hybrid DFT (HSE06) gives interstitial N in α-TeO2 (P41212) (remark: a lower state may be missing; the host's gap may be too narrow; this method missed its lab check) an ε(0/3+) − E_v of 1.68 eV and an E_c − ε(0/3+) of 2.53 eV.

transition-state theory on ωB97M-V//r2SCAN+rVV10 gives the reaction OH* + EtOH → OEt* + H2O (EtOH = ethanol) on amorphous Al2O3 with 7.2 OH/nm² (1.11 nm² cell, gas at 10 Pa) (remark: not checked against measurements; one patch of a glass that a learned potential made; the slab has a lower form) an Arrhenius activation energy for desorption of the gaseous product at 250 °C of 0.37 eV and a log10 of the first-order rate constant for desorption of the gaseous product in s⁻¹ at 250 °C of 12.7.